DFT results

formula & space group & method & result \\
\hline
Zr3Mg2O8 & #12 & PBEsol & static dielectric constant 19.1 \\
NbAu3Se3Te & #160 & r²SCAN & lowest optical phonon at the zone centre (negative if imaginary) 29.19 cm⁻¹; mean electronic relative permittivity 8.276; long-wavelength refractive index (mean over directions) 2.877 \\